First-principles data

CrTi3ZrN5 (I4mm), (110) surface, 6.4 Å film | GGA-PBEsol | net magnetic moment μ 0.3 μB/atom
cadmium diphosphide (I4_122), S on the P site, 1 out of 16 | r²SCAN | unit-cell edge length a 7.734 Å | length of lattice vector c 4.568 Å | ⟨d⟩ from the doped site to its 2 NNs 2.180 Å | atomic volume change ΔΩ/Ω0 1.368 %
Ti2SiGe (Pmmm), under -1.2% of biaxial strain in the (100) plane (on the ordered crystal's own axes) | GGA-PBE | DOS near EF (about ±0.4 eV) 0.649 states/eV per atom
ordered Sn0.5Ge0.5Te0.25Se1.75, 2D sheet | r2SCAN+D3(BJ) (remark: doubtful: it includes the strain energy of another functional's geometry) | mixing energy relative to isostructural SnGeSe4 and SnGeTe4 sheets 16.50 meV/atom
GeBi3SbTe7 (P3m1) | r2SCAN+rVV10 | calculated largest energy gap near the Fermi level 0.639 eV | calculated ε(lowest unoccupied) − ε(highest occupied) 0.639 eV
BC8 carbon, B substitutional, 1 out of 32 | PW91 | calculated largest energy gap near the Fermi level 1.998 eV | calculated ε(lowest unoccupied) − ε(highest occupied) 0.000 eV; vs expt.: undoped C (diamond, Fd-3m): band gap = 5.4 eV (300 K)
Bi1 Li2 Nb1 O6 (R-3) | HSE06@PBE | calculated direct band gap 3.140 eV
ordered BiSbSe1.5S1.5 (Cm), 2D sheet, 2-layer | WC (remark: doubtful) | electron affinity (EA) 5.4 eV
ordered Mg0.75Hg0.25S0.25Te0.75 (P3m1), (11-20) surface, slab thickness = 4.5 Å | PW91 | ionization potential 5.6 eV
MgCdO2 (P4/mmm) | WC (remark: doubtful: it includes the strain energy of another functional's geometry) | ΔE_mix vs. Fm-3m CdO and Fm-3m MgO 125.5 meV/atom
Al1 Ga2 N2 P1 (P3m1) | PBE+D3(BJ) | DOS near EF (about ±0.4 eV) 0.065 states/eV per atom
ordered SnS1.5Se0.5 (Cm), 2D sheet, 2-layer | DFT-LDA | cleaving energy 0.2 J m-2
Se4 Te2 Ti3 (P-3m1), neutral vacancy on the Ti sublattice (next to 6 Te), supercell of 36 atoms | PBE+D3(BJ) | DOS near EF (about ±0.4 eV) 0.465 states/eV per atom
ZrO2 (Pca21), (100) surface, 10.5 Å film | vdW-DF-cx (remark: doubtful: it includes the strain energy of another functional's geometry) | γ_surf 1.7 J m-2; vs expt.: ZrO2 (amorphous): mean surface energy = 0.7 J/m² (surface enthalpy, derived from experimental data)
MgZn3Sn2Si2O12 (R3) | RPBE (remark: doubtful: it includes the strain energy of another functional's geometry) | ΔE_mix vs. R3 Zn2SnSiO6 and R3 Mg2SnSiO6 -2.623 meV/atom
In1 Na3 (I4/mmm) | GGA-PBEsol | unit-cell edge length a 4.822 Å | length of lattice vector c 9.796 Å | calculated density 2.680 g/cm³ | average nearest-neighbor distance 3.410 Å | shortest interatomic distance 3.410 Å